formula & symmetry & method & remark & average electron effective mass [mₑ] \\
\hline
SrCa$_5$O$_6$ & C2/m & DFT (PBEsol) & doubtful & 0.54 \\
Ca$_2$AlNbO$_6$ & P2$_1$/c & r2SCAN+D3(BJ) & - & 1.46 \\
BaGaTaO$_5$ & C2/c & DFT (PBEsol) & - & 0.63 \\
FrNa$_2$AsS$_4$ & I-42m & DFT (r2SCAN) & - & 0.90 \\